- AlCo$_2$Mn (space group Fm$\bar{3}$m), substitutional iron impurity at the aluminum site, 1-in-8 replacement: r²SCAN density of states within about 0.4 eV of the Fermi energy 0.729 states/eV per atom, spin polarization near the Fermi level 23.84 %, net spin magnetic moment per cell 37.52 μ_B, largest atomic spin magnetic moment 2.970 μ_B
- C$_3$MoTi$_2$W (space group P1), substitutional niobium impurity at the molybdenum site, 1-in-4 replacement: GGA-PBEsol density of states within about 0.4 eV of the Fermi energy 0.362 states/eV per atom
- CSi$_5$ (space group Cmc2$_1$), neutral carbon vacancy, 60-site supercell: BEEF-vdW density of states within about 0.4 eV of the Fermi energy 0.077 states/eV per atom
- AgCu$_7$ (space group P2/m), neutral copper vacancy (site 1 of 5), 32-site supercell: GGA-PBEsol density of states within about 0.4 eV of the Fermi energy 0.295 states/eV per atom